DFT results

crystal; symmetry; system; theory; result
CdAg2GeTe4; I-4; temperature: 300; r²SCAN+rVV10; "lattice thermal conductivity along the most conductive direction at room temperature (BTE, r2SCAN) 0.79 W m⁻¹ K⁻¹; average lattice thermal conductivity κ_L at room temperature without isotope scattering (Boltzmann transport equation, r2SCAN) 0.78 W m⁻¹ K⁻¹; r2SCAN BTE 4ph share of heat-carrying phonon scattering at room temperature 32.2 %; r2SCAN BTE mean free path Λ_50 at 50% thermal conductivity accumulation at room temperature 24.3 nm; lattice contribution to the thermal conductivity along a at room temperature (Boltzmann transport, r2SCAN functional) 0.79 W m⁻¹ K⁻¹; lattice thermal conductivity along the b axis at room temperature (BTE, r2SCAN) 0.79 W m⁻¹ K⁻¹"
Pd4Ti2CaSrSb4; I-4; temperature: 300; r2SCAN; "lattice thermal conductivity along the most conductive direction at room temperature (BTE, r2SCAN) 2.54 W m⁻¹ K⁻¹; average lattice thermal conductivity κ_L at room temperature without isotope scattering (Boltzmann transport equation, r2SCAN) 2.52 W m⁻¹ K⁻¹; r2SCAN BTE 4ph share of heat-carrying phonon scattering at room temperature 8.0 %; r2SCAN BTE mean free path Λ_50 at 50% thermal conductivity accumulation at room temperature 32.5 nm; lattice contribution to the thermal conductivity along a at room temperature (Boltzmann transport, r2SCAN functional) 2.46 W m⁻¹ K⁻¹; lattice thermal conductivity along the b axis at room temperature (BTE, r2SCAN) 2.46 W m⁻¹ K⁻¹"
BiZn2Sb3; P41; temperature: 300; r2SCAN; "lattice thermal conductivity along the most conductive direction at room temperature (BTE, r2SCAN) 4.74 W m⁻¹ K⁻¹; average lattice thermal conductivity κ_L at room temperature without isotope scattering (Boltzmann transport equation, r2SCAN) 4.41 W m⁻¹ K⁻¹; r2SCAN BTE 4ph share of heat-carrying phonon scattering at room temperature 9.2 %; r2SCAN BTE mean free path Λ_50 at 50% thermal conductivity accumulation at room temperature 193.5 nm; lattice contribution to the thermal conductivity along a at room temperature (Boltzmann transport, r2SCAN functional) 4.74 W m⁻¹ K⁻¹; lattice thermal conductivity along the b axis at room temperature (BTE, r2SCAN) 4.74 W m⁻¹ K⁻¹"
CeHf7O16; P1; temperature: 300; r2SCAN; "lattice thermal conductivity along the most conductive direction at room temperature (BTE, r2SCAN) 6.31 W m⁻¹ K⁻¹; average lattice thermal conductivity κ_L at room temperature without isotope scattering (Boltzmann transport equation, r2SCAN) 5.78 W m⁻¹ K⁻¹; r2SCAN BTE 4ph share of heat-carrying phonon scattering at room temperature 5.9 %; r2SCAN BTE mean free path Λ_50 at 50% thermal conductivity accumulation at room temperature 32.3 nm; lattice contribution to the thermal conductivity along a at room temperature (Boltzmann transport, r2SCAN functional) 5.72 W m⁻¹ K⁻¹; lattice thermal conductivity along the b axis at room temperature (BTE, r2SCAN) 5.98 W m⁻¹ K⁻¹"
15R-ZnS; -; -; r2SCAN; lattice thermal conductivity along the most conductive direction at room temperature (BTE, r2SCAN) 32.77 W m⁻¹ K⁻¹
Sn3LaKTe5; R3m; temperature: 300; r²SCAN+rVV10; "lattice thermal conductivity along the most conductive direction at room temperature (BTE, r2SCAN) 1.28 W m⁻¹ K⁻¹; average lattice thermal conductivity κ_L at room temperature without isotope scattering (Boltzmann transport equation, r2SCAN) 1.10 W m⁻¹ K⁻¹; r2SCAN BTE 4ph share of heat-carrying phonon scattering at room temperature 12.5 %; r2SCAN BTE mean free path Λ_50 at 50% thermal conductivity accumulation at room temperature 11.2 nm; lattice contribution to the thermal conductivity along a at room temperature (Boltzmann transport, r2SCAN functional) 1.28 W m⁻¹ K⁻¹; lattice thermal conductivity along the b axis at room temperature (BTE, r2SCAN) 1.28 W m⁻¹ K⁻¹"
GaInP2; Pmc21; temperature: 300; r²SCAN+rVV10; "lattice thermal conductivity along the most conductive direction at room temperature (BTE, r2SCAN) 57.71 W m⁻¹ K⁻¹; average lattice thermal conductivity κ_L at room temperature without isotope scattering (Boltzmann transport equation, r2SCAN) 53.12 W m⁻¹ K⁻¹; r2SCAN BTE 4ph share of heat-carrying phonon scattering at room temperature 23.5 %; r2SCAN BTE mean free path Λ_50 at 50% thermal conductivity accumulation at room temperature 513.1 nm; lattice contribution to the thermal conductivity along a at room temperature (Boltzmann transport, r2SCAN functional) 57.71 W m⁻¹ K⁻¹; lattice thermal conductivity along the b axis at room temperature (BTE, r2SCAN) 49.81 W m⁻¹ K⁻¹"
MgAg2GeTe4; I-4; temperature: 300; r²SCAN+rVV10; "lattice thermal conductivity along the most conductive direction at room temperature (BTE, r2SCAN) 0.89 W m⁻¹ K⁻¹; average lattice thermal conductivity κ_L at room temperature without isotope scattering (Boltzmann transport equation, r2SCAN) 0.88 W m⁻¹ K⁻¹; r2SCAN BTE 4ph share of heat-carrying phonon scattering at room temperature 28.4 %; r2SCAN BTE mean free path Λ_50 at 50% thermal conductivity accumulation at room temperature 35.4 nm; lattice contribution to the thermal conductivity along a at room temperature (Boltzmann transport, r2SCAN functional) 0.89 W m⁻¹ K⁻¹; lattice thermal conductivity along the b axis at room temperature (BTE, r2SCAN) 0.89 W m⁻¹ K⁻¹"
AlBeLiO3; R3m; temperature: 300, grain: 20; r2SCAN; "lattice thermal conductivity along the most conductive direction at room temperature (BTE, r2SCAN) 38.95 W m⁻¹ K⁻¹; average lattice thermal conductivity κ_L at room temperature without isotope scattering (Boltzmann transport equation, r2SCAN) 30.64 W m⁻¹ K⁻¹; r2SCAN BTE 4ph share of heat-carrying phonon scattering at room temperature 14.5 %; r2SCAN BTE mean free path Λ_50 at 50% thermal conductivity accumulation at room temperature 18.4 nm; lattice contribution to the thermal conductivity along a at room temperature (Boltzmann transport, r2SCAN functional) 38.95 W m⁻¹ K⁻¹; lattice thermal conductivity along the b axis at room temperature (BTE, r2SCAN) 38.95 W m⁻¹ K⁻¹"
TaPtLaO6; P312; temperature: 300; r2SCAN; "lattice thermal conductivity along the most conductive direction at room temperature (BTE, r2SCAN) 4.00 W m⁻¹ K⁻¹; average lattice thermal conductivity κ_L at room temperature without isotope scattering (Boltzmann transport equation, r2SCAN) 3.78 W m⁻¹ K⁻¹; r2SCAN BTE 4ph share of heat-carrying phonon scattering at room temperature 4.5 %; r2SCAN BTE mean free path Λ_50 at 50% thermal conductivity accumulation at room temperature 15.8 nm; lattice contribution to the thermal conductivity along a at room temperature (Boltzmann transport, r2SCAN functional) 4.00 W m⁻¹ K⁻¹; lattice thermal conductivity along the b axis at room temperature (BTE, r2SCAN) 4.00 W m⁻¹ K⁻¹"
MgCd2As2; Ibca; temperature: 300; r2SCAN; "lattice thermal conductivity along the most conductive direction at room temperature (BTE, r2SCAN) 0.91 W m⁻¹ K⁻¹; average lattice thermal conductivity κ_L at room temperature without isotope scattering (Boltzmann transport equation, r2SCAN) 0.86 W m⁻¹ K⁻¹; r2SCAN BTE 4ph share of heat-carrying phonon scattering at room temperature 16.6 %; r2SCAN BTE mean free path Λ_50 at 50% thermal conductivity accumulation at room temperature 48.1 nm; lattice contribution to the thermal conductivity along a at room temperature (Boltzmann transport, r2SCAN functional) 0.91 W m⁻¹ K⁻¹; lattice thermal conductivity along the b axis at room temperature (BTE, r2SCAN) 0.86 W m⁻¹ K⁻¹"
CdPbSiS4; P212121; -; r²SCAN+rVV10; lattice thermal conductivity along the most conductive direction at room temperature (BTE, r2SCAN) 0.55 W m⁻¹ K⁻¹